Computed values

tetragonal SnIn3 in I4/mmm by PBE (remark: doubtful) → density of states within about 0.4 eV of the Fermi energy 0.466 states/eV per atom
cubic Mn3Ge in Pm-3m by PBE (remark: doubtful: it includes the strain energy of another functional's geometry) → formation energy per atom 0.0 eV per atom